trigonal Ge1 Si1 Sn1 (P3m1), neutral Si_Sn defect (next to 1 Ge and 3 Si), relative to the pure elements, supercell of 36 atoms
functional: MACE-MPA-0 (machine-learned potential)
E_form: -0.2 eV

tetragonal Ag1 I1 (I4̄m2), neutral V_I defect, +3% biaxial (001) strain, 32-atom supercell, Ag-rich conditions
functional: optB86b-vdW
remark: doubtful: it includes the strain energy of another functional's geometry
E_form: 2.7 eV

monoclinic Ge2 S3 Sb6 Sn1 Te9 (Cm), neutral V_Te defect (site 6 of 6), relative to the pure elements, supercell of 42 atoms
functional: rVV10
E_form: 1.7 eV

hexagonal Cd1 S2 Zn1 (P6₃mc), neutral Cd_Zn defect, relative to the pure elements, supercell of 32 atoms
functional: PET-MAD-S 1.6 (machine-learned potential)
E_form: 0.3 eV

cubic Ta (Im3̄m), neutral V_Ta defect, relative to the pure elements, supercell of 32 atoms
functional: MACE-MPA-0 (machine-learned potential)
E_form: 2.9 eV
experiment: Ta (bcc, Im-3m): vacancy formation energy 2.7 eV

hexagonal Al1 Ge1 Sr1 (P6̄m2), neutral Al_Ge defect, relative to the pure elements, supercell of 24 atoms
functional: PET-OMat-S (machine-learned potential)
E_form: 0.6 eV

monoclinic C4 Ge1 Si4 Sn1 (Cm), neutral V_Si defect (site 3 of 4), relative to the pure elements, supercell of 30 atoms
functional: PBE+D3(BJ)
remark: doubtful: it includes the strain energy of another functional's geometry
E_form: -1.5 eV

calcite CaCO₃ (R3̄c), neutral V_C defect, relative to the pure elements, supercell of 40 atoms
functional: r2SCAN
E_form: 10.2 eV

monoclinic Ge3 N8 Si2 Sn1 (Pm), neutral V_Ge defect (site 2 of 3), relative to the pure elements, supercell of 28 atoms
functional: PBE+D3
remark: doubtful: it includes the strain energy of another functional's geometry
E_form: 8.2 eV

cubic Al2 Co1 Ru1 (Fm3̄m), neutral Al_Co defect, relative to the pure elements, supercell of 32 atoms
functional: MS2
remark: doubtful: it includes the strain energy of another functional's geometry
E_form: 1.0 eV

rhombohedral Al3 Ga1 In4 Se12 (R3), neutral V_In defect (site 1 of 4), relative to the pure elements, supercell of 40 atoms
functional: PBE
E_form: 3.7 eV

gray selenium (Se), neutral V_Se defect, relative to the pure elements, supercell of 27 atoms
functional: PET-OMat-S (machine-learned potential)
remark: doubtful: it includes the strain energy of another functional's geometry
E_form: 0.9 eV